monoclinic Cs6RhPd23Te12 (Cm, #8) was studied in r2SCAN meta-GGA, where its shear modulus of elasticity equals 16 GPa and its elastic modulus (E) equals 42 GPa.